r²SCAN with HSE06's shift gives a-La21.9Ti7.6Mg6.8Y3.6O60.2 (remark: a learned potential made the glass) a calculated Tauc gap of 4.70 eV and a refractive index at 633 nm of 2.057. r2SCAN gives a-GeAsSe (atomic ratio Ge:As:Se = 27:30:43) (remark: a learned potential made the glass) a static dielectric constant of 12.0. r2SCAN predicts that a-Sn12.4In9.8Al9Ga6.4O62.5 (remark: a learned potential made the glass) has a static dielectric constant of 13.4. r²SCAN with HSE06's shift gives a-La32.1Hf6.6O61.3 (remark: a learned potential made the glass) a calculated Tauc gap of 5.03 eV and a refractive index at 633 nm of 2.095.